First-principles data

r²SCAN run on monoclinic Ba2CaO6Ta (space group C2/m), under biaxial strain of -0.5% in the (001) plane finished: d_max from Ta to its first coordination shell = 1.989 angstrom, out-of-plane strain normal to (001) = 0.467 %